compound, symmetry, case, theory, computed Eg [eV]
BeZnTe2, -, "(010) film, about 8 Å thick ({11-20} on the underlying hexagonal axes), with S for the outermost Te", PBEsol, 2.38
BaCoO2, P3121, "(10-10) surface plane, 16.4 Å thick", r²SCAN, 0.39
RhSn, P63/mmc, -, PBEsol+DMFT, 0.00
BaCa2Zn2Ga2, R-3m, -, HSE06, 0.00
Co2Pt2NiAl, P4mm, "(110) surface plane, 3.8 Å thick", HSE06, 0.00
RhPt4, R-3m, "(10-11) surface plane, 7.1 Å thick", LDA, 0.00
MgZrSe2, P63/mmc, "(11-20) surface, 9.3 Å film", LDA, 0.00
Ti2Au, I4/mmm, "(001) surface plane, 22.3 Å thick", HSE03, 0.00